| Compound | Theory | Remark | Result |
|---|---|---|---|
| 3C-SiC(100) with a CaPb<sub>3</sub> overlayer | r2SCAN with HSE06 band edges | this method failed its lab check | electron barrier 0.28 eV; hole barrier 1.94 eV |
| amorphous Sr0.7Dy0.3O1.15 on 4H-SiC | r2SCAN with hybrid band edges | a learned potential made the glass; this method failed a lab check: barrier for electrons; 4f levels left out | electron barrier -0.61 eV |
| Cr(100) contact to WSe<sub>2</sub> monolayer | r2SCAN+rVV10 with HSE06 band edges | this method failed a lab check: a barrier's change between two contacts, against spectra | electron barrier 0.662 eV; hole barrier 1.087 eV |
| 6H-SiC(0001) with a ScPt overlayer | r2SCAN with HSE06 band edges | this method failed its lab check | electron barrier 1.30 eV; hole barrier 1.61 eV |